DD-PBE0 gives BeCdO2 (space group I-42d) (+1% uniaxial strain along [100]) a computed bandgap of 3.22 eV.
r2SCANh predicts that trigonal TiGe₂O₆ (space group No. 162) has a computed bandgap of 3.45 eV.